* 3C-SiC, In dopant on a Si site, charge -1, no free-carrier scattering, 1e20 defects/cm³: r²SCAN + T-matrix and Boltzmann transport (remark: this method missed its lab check on dopants that give free carriers) average inverse relaxation time for phonon-defect scattering at 2 THz (mass term only) 0.80 ns⁻¹, average inverse relaxation time for phonon-defect scattering at 3 THz (mass term only) 6.3 ns⁻¹, average inverse relaxation time for phonon-defect scattering at 4 THz (mass term only) 44 ns⁻¹, average inverse relaxation time for phonon-defect scattering at 6 THz (mass term only) 340 ns⁻¹, average inverse relaxation time for phonon-defect scattering at 8 THz (mass term only) 84 ns⁻¹, average inverse relaxation time for phonon-defect scattering at 12 THz (mass term only) 58 ns⁻¹